Calculated properties

compound & case & method & remark & result \\
\hline
homogeneous gas-phase protolytic reaction between MoCl4 and HCOOH producing Mo(HCOO)Cl3 and HCl & - & transition-state theory with Eckart tunneling on PBE0-D3(BJ)//ωB97X-D3(BJ) & the same calculation in ωB97M-V missed its lab check on rates & decadic logarithm of the reaction rate constant in cm³ per molecule per second at 100 °C in the high-pressure limit -17.9; decadic logarithm of the reaction rate constant in cm³ per molecule per second at 200 °C in the high-pressure limit -16.9; decadic logarithm of the reaction rate constant in cm³ per molecule per second at 300 °C in the high-pressure limit -16.3; decadic logarithm of the reaction rate constant in cm³ per molecule per second at 400 °C in the high-pressure limit -15.7 \\
pristine TiN(100) & reaction MeSH → CH3S* + H* (by C-H scission, with the H going to the surface's N; MeSH = methanethiol), cell footprint 1.16 nm², gas pressure set to 10 Pa & transition-state theory on optB88-vdW//r2SCAN+rVV10 & r2SCAN+rVV10 missed its lab check on sticking probabilities; with estimated vibrations & log10 of the first-order rate constant for reaction of the adsorbed species, in s⁻¹, at 250 °C 1.0 \\
low-density a-InGaZnO4 (ρ = 5.53 g/cm³) & In atom (bonded to 5 O; 2.59 Å from the defect) at interstitial H (charge -1; as a hydroxyl; nearest metals In at 2.6 Å, Ga at 2.6 Å, Ga at 3.1 Å, In at 3.3 Å and Ga at 3.4 Å) & DFT-r2SCAN & not checked against measurements; a learned potential made the glass; metals trap two of the electrons, and in HSE06 such forms are almost never as stable as charge +1; without the cell's charged background, about 0.2 eV higher per unit of positive charge; with the core hole its sign may differ & In 1s binding energy shift in the initial-state approximation, relative to the In mean in the pristine film 0.57 eV; In 1s BE shift (initial state only, same atom, defective minus pristine) 0.34 eV \\
reaction CH3C(CH2)C(CH3)CH2O* → dmbd* + O* on Ru(10-15) & dmbd: 2,3-dimethylbutadiene & RPBE//rev-vdW-DF2 & not checked against measurements & ΔE_rxn (species adsorbed separately) -1.20 eV \\